{"compound": "Hg4SnSe5", "space_group": "#166", "system": "cell parameters taken from Pb4SnSe5", "method": "DFT (r2SCAN)", "remark": "doubtful", "DOS near E_F (about ±0.2 eV) [states/eV per atom]": 0.339}
{"compound": "Ni6AlTe2", "space_group": "#107", "method": "MS1", "remark": "doubtful: the average over energy may be far from the value at the Fermi level itself, and can even change the other way", "DOS near E_F (about ±0.2 eV) [states/eV per atom]": 0.608}
{"compound": "SmPt2Zn2", "space_group": "#123", "method": "PBEsol+SOC", "DOS near E_F (about ±0.2 eV) [states/eV per atom]": 2.197, "largest local magnetic moment (spin contribution) [Bohr magnetons]": 5.338, "largest orbital moment magnitude on any atom [Bohr magnetons]": 2.331}
{"compound": "MgPt4PdSb", "space_group": "#123", "system": "biaxially strained by +1.5% in the (001) plane", "method": "hybrid DFT (HSE06)", "DOS near E_F (about ±0.2 eV) [states/eV per atom]": 0.274}
{"compound": "PdFe6", "space_group": "C2/m", "method": "DFT (PBEsol)", "DOS near E_F (about ±0.2 eV) [states/eV per atom]": 0.777, "spin polarization P close to the Fermi level [%]": -35.05, "largest local magnetic moment (spin contribution) [Bohr magnetons]": 2.675}
{"compound": "Lu3Pb7", "space_group": "#65", "method": "DFT (PBEsol)", "DOS near E_F (about ±0.2 eV) [states/eV per atom]": 0.461, "polycrystalline shear modulus in the Voigt-Reuss-Hill approximation [GPa]": 20.95, "Young's modulus (Voigt–Reuss–Hill average) [GPa]": 56.07, "Poisson's ratio ν_H in the Hill approximation": 0.338, "longitudinal wave speed c_L in a polycrystal [km s⁻¹]": 2.649, "transverse elastic wave velocity in the polycrystal [km s⁻¹]": 1.309}
{"compound": "CrTi2MoN4", "space_group": "#160", "method": "OFR2", "DOS near E_F (about ±0.2 eV) [states/eV per atom]": 0.452, "spin polarization P close to the Fermi level [%]": 7.69, "largest local magnetic moment (spin contribution) [Bohr magnetons]": 2.440}
{"compound": "Ga5N3P2", "space_group": "#160", "system": "biaxially strained by +3% in the (0001) plane", "method": "r2SCAN-L", "DOS near E_F (about ±0.2 eV) [states/eV per atom]": 0.043}